Calculated properties

[GFN1-xTB (tight binding)] monoclinic ordered WS0.75Se1.25 (No. 8): directionally averaged hole effective mass (harmonic mean) = 0.723 m₀
[DFT (LDA)] tetragonal ordered Hf0.75Zr0.25O2 (No. 115) (remark: doubtful): directionally averaged hole effective mass (harmonic mean) = 1.154 m₀
[PBE+D3(BJ)] SnCdO2 (P4mm), on the lattice of SnZnO2: directionally averaged hole effective mass (harmonic mean) = 0.825 m₀
[DFT (PBEsol)] MgCdZn2O4 (Amm2), -0.8% uniaxial strain along [010]: directionally averaged hole effective mass (harmonic mean) = 0.492 m₀, energy relative to the unstrained structure = 0.282 meV atom⁻¹, stress along the uniaxial loading direction (positive for tension) = -0.725 GPa
[rSCAN] ScAlNb2O8 (Cm), on the lattice of LuAlNb2O8 (remark: doubtful): directionally averaged hole effective mass (harmonic mean) = 5.024 m₀
[mBJ] TlI-type tin monosulfide, -2.4% uniaxial strain along [001]: directionally averaged hole effective mass (harmonic mean) = 0.143 m₀ [measured: unstrained SnS (orthorhombic, Pnma): hole mass 0.95 m_e (density-of-states)]
[DFT (PBE)] orthorhombic Sn2HfSiO8 (No. 65), +1.5% biaxial strain in the (001) plane: directionally averaged hole effective mass (harmonic mean) = 1.988 m₀, energy relative to the unstrained structure = 4.952 meV atom⁻¹, mean biaxial stress (tension positive) = 4.476 GPa
[DFT (r2SCAN)] monoclinic GaInO3 (No. 8), +1.6% uniaxial strain along [001], other dimensions held: directionally averaged hole effective mass (harmonic mean) = 2.189 m₀, energy relative to the unstrained structure = 2.733 meV atom⁻¹, stress along the uniaxial loading direction (positive for tension) = 4.473 GPa
[DFT (PBE)] monoclinic AlGa2PAs2 (No. 8), -1% biaxial strain in the (001) plane: directionally averaged hole effective mass (harmonic mean) = 0.191 m₀
[DFT (LDA)] trigonal Al3In3PAs5 (No. 156): directionally averaged hole effective mass (harmonic mean) = 0.131 m₀
[DFT (PBEsol)] InBAl4N6 (Cm) (remark: doubtful): directionally averaged hole effective mass (harmonic mean) = 0.870 m₀
[DFT (r2SCAN)] NbReS4, sheet: directionally averaged hole effective mass (harmonic mean) = 2.530 m₀